First-principles data

At the r²SCAN level, the Li2ZnF4(10-10) surface (space group R-3) shows an ionization potential of 7.7 eV.